monoclinic K4H2ClBr in P2/m by r²SCAN+D4 (remark: without LO-TO splitting) -> highest phonon wavenumber at q = 0 (without LO–TO splitting) 631 cm^-1
tetragonal Li2N3Br in P4/mbm by PET-OMat-S (machine-learned potential) (remark: without LO-TO splitting) -> highest phonon wavenumber at q = 0 (without LO–TO splitting) 2207 cm^-1
monoclinic Ti2N2O in C2/m, on the lattice of Hf2N2O by r2SCAN (remark: without LO-TO splitting) -> highest phonon wavenumber at q = 0 (without LO–TO splitting) 712 cm^-1
ScAuAg in I4mm, +2% uniaxial strain along [110], other dimensions held by HSE06 (remark: without LO-TO splitting) -> highest phonon wavenumber at q = 0 (without LO–TO splitting) 213 cm^-1
Li3Lu2ScSe6 in P-31m by MACE-MPA-0 (machine-learned potential) (remark: without LO-TO splitting) -> highest phonon wavenumber at q = 0 (without LO–TO splitting) 295 cm^-1
monoclinic Ir4In4AlB in C2/m by PET-OMAD-S (machine-learned potential) (remark: without LO-TO splitting) -> highest phonon wavenumber at q = 0 (without LO–TO splitting) 664 cm^-1
orthorhombic LaAuSe2 in Pnnm by r2SCAN (remark: without LO-TO splitting) -> highest phonon wavenumber at q = 0 (without LO–TO splitting) 227 cm^-1
orthorhombic ordered PbGe0.25Sn0.75 in Amm2, -2.4% biaxial strain in the (010) plane, other dimensions held by PBEsol (remark: without LO-TO splitting) -> highest phonon wavenumber at q = 0 (without LO–TO splitting) 201 cm^-1